Calculated properties

Ba$_{2}$In$_{3}$Sn [Cm, #8] / PBEsol (remark: doubtful: this method may have relaxed the cell to another structure than the given one) / bulk resistivity at room temperature: 121.7 μΩ·cm